compound & space group & method & result \\
\hline
Co1 Cr1 Li2 O4 & Imma, no. 74 & r²SCAN+U & volume per atom 8 Å³/atom \\
Mn4 Sn1 Te5 & I4/mmm, no. 139 & r²SCAN+rVV10 & mass per unit volume 5.44 g cm⁻³; energy relative to competing phases 62 meV atom⁻¹; cohesion energy 3.43 eV per atom; total DOS at the Fermi energy 0.23 per eV per atom \\